Ba<sub>2</sub>UO<sub>2</sub>(PO<sub>4</sub>)<sub>2</sub> (P-1, #2), (001) facet, outermost layer P, subsurface O / r²SCAN / surface energy σ 0.72 J/m^2
scottyite (BaCu<sub>2</sub>Si<sub>2</sub>O<sub>7</sub>), (001) facet, outermost layer 2 O, subsurface BaO<sub>2</sub> (out of BaSi<sub>2</sub>O<sub>2</sub>), O, 2 Si (out of BaSi<sub>2</sub>O<sub>2</sub>) and 2 Cu / r²SCAN / surface energy σ 1.09 J/m^2
monoclinic terbium tantalate (TbTaO4) (C2/c), tantalum monovacancy (V(Ta)), in the growth limit that most favours this defect / r2SCAN with HSE06 band edges / charge-state +3 formation energy (E<sub>F</sub> at the VB maximum) 2.84 eV / charge-state +2 formation energy (E<sub>F</sub> at the VB maximum) 2.82 eV / charge-state 0 formation energy (E<sub>F</sub> at the VB maximum) 5.45 eV / charge-state -1 formation energy (E<sub>F</sub> at the VB maximum) 7.48 eV / charge-state -2 formation energy (E<sub>F</sub> at the VB maximum) 10.11 eV / charge-state -3 formation energy (E<sub>F</sub> at the VB maximum) 12.80 eV
zinc blende GaAs (F-43m, #216), nearest-neighbor Zn<sub>Ga</sub>–V<sub>As</sub> pair / HSE06 (remark: the host may rearrange around Zn_Ga–v_As(-2)) / (−2/0) level relative to the valence band maximum 1.12 eV / (−2/0) level's depth below the conduction band minimum 0.23 eV
TaVW (Imma, #74), (001) facet, outermost layer half a plane of V, subsurface Ta / r²SCAN / Δz of surface V (positive away from the slab center) -0.12 Å
AlB2-type TiB<sub>2</sub>, B vacancy (V<sub>B</sub>) diffusion, path: the easiest / r2SCAN on a learned potential's paths / migration barrier 1.63 eV
SrCa<sub>2</sub>Zn<sub>4</sub> (Immm, #71), (101) facet, outermost layer half a plane of Sr, subsurface Ca / r²SCAN / electron work function 2.65 eV
ZrO<sub>2</sub> (P2<sub>1</sub>/c, #14), diffusion of the Cl<sub>O</sub>-V<sub>O</sub> complex, monoclinic, triply positive / HSE06 / (1 0 0) in-plane migration barrier 1.91 eV / highest transition state energy for dopant hopping 1.60 eV
LaV(PO<sub>4</sub>)<sub>2</sub> (C2, #5), (100) facet, outermost layer O, subsurface O / r2SCAN+U / on-site magnetic moment μ of the outermost V atoms 1.50 Bohr magnetons
polar orthorhombic HfO<sub>2</sub> (Pca2<sub>1</sub>, #29), nearest-neighbor Sr<sub>Hf</sub>–Ta<sub>Hf</sub> pair / HSE06 (remark: the host may rearrange around Sr_Hf–Ta_Hf(+2); the host may rearrange around Sr_Hf(+2)) / binding energy E<sub>b</sub> (Fermi level at the host's own trapped hole's level, positive means attraction) -0.13 eV
LaMg<sub>5</sub>Ir<sub>2</sub> (Immm, #71), (100) facet, outermost layer LaMg<sub>5</sub>Ir<sub>2</sub>, subsurface LaMg<sub>5</sub>Ir<sub>2</sub> / r²SCAN / electron work function 3.60 eV
triclinic KGdMo<sub>2</sub>O<sub>8</sub>, (001) facet, outermost layer K, subsurface O, from the bulk band edges / HSE06 / electron affinity 1.83 eV
ordered Hg<sub>0.5</sub>Cd<sub>0.5</sub>O (C2/m, #12), Dy<sub>Hg</sub> center / HSE06 (remark: The perfect crystal gains by a distortion that a defect or a carrier set off in the larger supercell, so it is probably unstable at 0 K, and these numbers are for the undistorted form; 4f levels left out) / (0/+1) level relative to the valence band maximum 1.91 eV / (0/+1) level's depth below the conduction band minimum 0.07 eV
ZnGeAsP (Cc, #9), Al<sub>Zn</sub> center / HSE06 / (0/+1) level relative to the valence band maximum 1.59 eV / (0/+1) level's depth below the conduction band minimum 0.02 eV
Au<sub>3</sub>SbS<sub>3</sub> (R3c, #161), V<sub>Au</sub> center / HSE06 / (−1/0) level relative to the valence band maximum 0.30 eV / (−1/0) level's depth below the conduction band minimum 1.71 eV
LaTa<sub>3</sub>O<sub>9</sub> (C2/m, #12), H<sub>i</sub> center / HSE06 / (0/+1) level relative to the valence band maximum 3.79 eV / (0/+1) level's depth below the conduction band minimum 0.00 eV
SrTiN<sub>2</sub> (P4/nmm, #129), Ti<sub>i</sub> center / HSE06 (remark: further charges may be stable) / (0/+1) level relative to the valence band maximum 1.96 eV / (0/+1) level's depth below the conduction band minimum 0.00 eV
BaTiO<sub>3</sub> (C222<sub>1</sub>, #20), Sm<sub>Ba</sub> center, Wyckoff position 8c at (0.01, 0.33, 0.1), growth conditions giving the defect its lowest formation energy / r2SCAN with HSE06 band edges (remark: further charges may be stable) / defect formation enthalpy with the Fermi energy at midgap -1.27 eV
Ca<sub>2</sub>YGa<sub>8</sub> (Immm, #71), (114) facet, outermost layer Ga, subsurface Ga, Ga and Ca / r²SCAN / mean in-plane tensile surface stress 1.3 N/m
PbIBr (Pnma, #62), I<sub>i</sub> center / r2SCAN+rVV10 with HSE06 band edges (remark: further charges may be stable) / number of unpaired spins in charge state +3 0.00 / number of unpaired spins in charge state +2 1 / number of unpaired spins in charge state +1 0.00 / number of unpaired spins in charge state -1 0.00
CaH<sub>2</sub>P<sub>2</sub>O<sub>7</sub> (C2/c, #15), O<sub>i</sub> center / r2SCAN with HSE06 band edges / number of unpaired spins in charge state +2 0.00 / number of unpaired spins in charge state +1 1 / number of unpaired spins in charge state 0 0.00 / number of unpaired spins in charge state -1 1 / number of unpaired spins in charge state -2 0.00
ordered CuAlTe<sub>1.5</sub>Se<sub>0.5</sub> (C2, #5), (110) facet, outermost layer Cu, subsurface Te, from the bulk band edges / r2SCAN+rVV10 / ionization potential (IP) 4.94 eV
La<sub>3</sub>CuGeS<sub>7</sub> (P6<sub>3</sub>, #173), V<sub>La</sub> center / HSE06 / (+1/+2) level relative to the valence band maximum 0.21 eV / (+1/+2) level's depth below the conduction band minimum 2.50 eV / (−2/+1) level relative to the valence band maximum 0.83 eV / (−2/+1) level's depth below the conduction band minimum 1.87 eV / (−3/−2) level relative to the valence band maximum 1.23 eV / (−3/−2) level's depth below the conduction band minimum 1.48 eV
Rb3Au3Sb2 (R-3m), (0001) surface, ending in half a plane of Rb over Sb, from the bulk band edges / r2SCAN+rVV10 / electron affinity 1.65 eV